{"compound": "Cu₄Li₂S₃", "space_group": "C2/m", "method": "DFT (r2SCAN)", "crystal density [g cm⁻³]": 4.39, "E_hull (compound itself excluded from the hull) [meV per atom]": 28, "atomisation energy per atom [eV per atom]": 3.69}
{"compound": "CsNa5Te3", "space_group": "Cmcm", "method": "r2SCAN+rVV10", "volume per atom [Å³ per atom]": 33.4}
{"compound": "SnNa₂Se₃", "space_group": "P2₁/c", "method": "r2SCAN+rVV10", "modulus of elasticity in shear [GPa]": 9, "tensile modulus [GPa]": 23}
{"compound": "Ni₁₃Co₃", "space_group": "Amm2", "method": "DFT (r2SCAN)", "calculated bandgap energy [eV]": 0.00}
{"compound": "W₅CaB₁₈", "space_group": "P3m1", "method": "DFT (r2SCAN)", "volume per atom [Å³ per atom]": 9.6}
{"compound": "alpha-PtO₂", "space_group": "P3̄m1", "method": "rev-vdW-DF2", "ΔHf [eV per atom]": -0.56, "experiment": "PtO2 (phase not stated): formation enthalpy -133.3 kJ/mol"}
{"compound": "beta-Tl₂TeO₃", "system": "interstitial Al", "method": "the study of a defect in DD-RSH-CAM (with r2SCAN+rVV10's lattice and size correction)", "distance of the deepest charge transition level from the closer band edge, calculated with DD-RSH-CAM [eV]": 0.86}
{"compound": "SnZnCu₂Se₂S₂", "space_group": "Fmm2", "method": "a search for surface states (r2SCAN)", "remark": "a learned potential puts a cut that couldn't be used 0.10 J/m² lower", "calculated surface electronic gap from a semilocal exchange-correlation functional [eV]": 0.00}
{"compound": "Hf₈Cr₈CdAg₇S₃₂", "space_group": "Fmm2", "method": "DFT (r2SCAN)", "ΔHf [eV per atom]": -1.20}
{"compound": "CuI₃", "space_group": "P2/c", "method": "r2SCAN+rVV10", "volume per atom [Å³ per atom]": 34.1}
{"compound": "PrCu2Si2", "space_group": "I4/mmm", "method": "DFT (r2SCAN)", "modulus of elasticity in shear [GPa]": 79, "tensile modulus [GPa]": 194}
{"compound": "V3Cr2", "space_group": "I4/mmm", "system": "(110) surface", "method": "DFT (r2SCAN)", "surface formation energy [J/m²]": 2.56}
{"compound": "PdN₆O₁₄", "space_group": "P2₁/c", "method": "DFT (r2SCAN)", "equilibrium crystal shape (ECS) elongation": 1.15, "area fraction of the dominant facet family in the Wulff shape [%]": 64}
{"compound": "In2TiO5", "space_group": "Pnma", "method": "hybrid DFT (HSE06)", "calculated lowest direct bandgap [eV]": 3.77}
{"compound": "AlInTe₃", "space_group": "Cc", "method": "r2SCAN+rVV10", "calculated bandgap energy [eV]": 1.21}
{"compound": "usovite (Al₂MgCaBa₂F₁₄)", "method": "a search for hops corrected in HSE06 (with a learned potential, which alone relaxed some or all structures)", "remark": "here with no correction for the supercell's size", "F vacancy migration barrier for 3D diffusion (HSE06) [eV]": 0.842}